DFT results

formula; space group; system; functional; remark; net spin on the atom (in its Voronoi cell) [electrons]
diamond cubic silicon; -; Ge substitutional neighboring C at an interstitial site, charge +1, spin 1/2, about Cs symmetry, nucleus: Si with 1 C at 1.85 Å, 2 Si at 2.34 Å and 1 Ge at 2.50 Å, 1.85 Å from the atom with the most spin; PBEsol on HSE06 geometries; sensitive to the k-mesh; 0.018
3C-silicon carbide; F-43m; substitutional O on the C site neighboring a C vacancy, 3C polytype, charge +1, spin 1/2, about Cs symmetry, nucleus: Si with 2 C at 2.02 Å and 3 Si at 2.35 to 2.63 Å, 2.63 Å from the atom with the most spin; PBEsol on HSE06 geometries; -; 0.108